DFT results

According to HLE17, a neutral Cu vacancy defect (site 3 of 5) in NiCu₅ in Amm2, no. 38 (supercell of 36 atoms) has an electronic density of states near the Fermi level (within about 0.4 eV) of 0.358 states/eV per atom.

At the vdW-DF-C09 level, Au-site Li (site 1 of 3) in Sr₂MgAu₄In₃ in C222, no. 21 (substituted fraction x = 1/12) shows an electronic density of states near the Fermi level (within about 0.4 eV) of 0.499 states/eV per atom.

At the SG4 level, a neutral In vacancy defect in YScZnIn in F4̄3m, no. 216 (supercell of 32 atoms) shows an electronic density of states near the Fermi level (within about 0.4 eV) of 0.838 states/eV per atom.

According to hybrid DFT (HSE06), RuNiCu₄ in P4/mmm, no. 123 has an electronic density of states near the Fermi level (within about 0.4 eV) of 0.418 states/eV per atom.

According to DFT (PBEsol), a neutral N interstitial in Nb₃Rh₇ in P1̄, no. 2 (supercell of 30 atoms) has an electronic density of states near the Fermi level (within about 0.4 eV) of 0.664 states/eV per atom.

At the r2SCAN+rVV10 level, Fe-site Ge in tetragonal diiron boride (substituted fraction x = 1/16) shows an electronic density of states near the Fermi level (within about 0.4 eV) of 0.485 states/eV per atom, a spin polarization near the Fermi level of -44.22 %, a total magnetic moment per cell of 33.09 μB and a maximum atom-resolved spin moment of 2.541 μB.

According to optB88-vdW, A15 Nb3Pt in Pm-3n has an electronic density of states near the Fermi level (within about 0.4 eV) of 1.123 states/eV per atom.

According to HISS, a neutral N vacancy in Ti4AlSiN2 in P-6m2 (32-atom cell) has an electronic density of states near the Fermi level (within about 0.4 eV) of 0.364 states/eV per atom.